compound, symmetry, case, theory, remark, top zone-centre optical mode [1/cm]
RhCd3Cu4, "I4/mmm, No. 139", -, hybrid DFT (HSE06), without LO-TO splitting, 191
C28H16S2, P21/c, at 1.5 GPa, PET-OMAD-S+D3(BJ) (machine-learned potential), without LO-TO splitting, 3155
Ir3Ge, "Pm-3m, No. 221", -, SevenNet-l3i5 (machine-learned potential), without LO-TO splitting, 140
MnFe6Ge, "P-6m2, No. 187", -, SevenNet-0 (machine-learned potential), without LO-TO splitting, 248
La2NiCdO6, "R-3, No. 148", -, CHGNet 0.3.0 (machine-learned potential), without LO-TO splitting, 653
TaRh3B, "Pm-3m, No. 221", -, PET-MAD-S 1.6 (machine-learned potential), without LO-TO splitting, 602
NpIr2Si2, "P4/nmm, No. 129", +0.75% strain applied along the [001] axis, DFT (PBEsol), not the ground state; without LO-TO splitting, 455
PbCdSn2S4, "P2/m, No. 10", -, DFT (PBEsol), without LO-TO splitting, 244